Simulation summary

Co diffusion in bulk fcc Rh by PBEsol (remark: the same calculation in r2SCAN missed its lab check) -> migration barrier of the pair of substitutional Co and a vacancy on Rh sites 1.74 eV